Calculated properties

r²SCAN run on ZnAl (#129), (100) facet, 12.7 Å thick film finished: work function = 4.1 eV
PBEsol run on hcp Ag, (10-11) facet, 4.4 Å thick film finished: work function = 4.7 eV; vs experimental value: Ag (phase not stated): work function 4.26 eV (relatively uncertain value, photoemission)
N12 run on FeRh3Al2 (#123), (101) facet, 5.6 Å thick film finished: work function = 4.0 eV
PBEsol run on FeRh2Al3 (#123), (110) facet, 4.1 Å thick film finished: work function = 4.7 eV
r2SCAN+D3(BJ)-ATM run on SrRh2Zn2 (I4/mmm), (100) surface, 6.4 Å film finished: work function = 4.0 eV
HISS run on Cr2PdTe6, neutral Te vacancy defect in a sheet, cell size N_atoms = 36 (remark: doubtful: this k-mesh is coarse for a metal) finished: work function = 5.7 eV
r²SCAN run on Hf2Mo2C3 (#12), (001) facet, 10.4 Å thick film finished: work function = 4.0 eV
AM05 run on LaZnAsN (#160), (11-20) facet, 7.9 Å thick film finished: work function = 3.7 eV
r²SCAN run on NbSn2 (#139), (001) facet, 4.6 Å thick film finished: work function = 4.3 eV
optB88-vdW run on Hf2AlB6 (#191), (10-10) facet, 18.5 Å thick film finished: work function = 4.7 eV
HISS run on Pt2ZnGa2, slab cut parallel to the (100) plane, thickness: approx. 14 Å, indexing: ordered cell finished: work function = 5.0 eV
optPBE-vdW run on ordered Ba0.5Ca0.5ZnSn (#164), (11-20) facet, 4.7 Å thick film finished: work function = 3.4 eV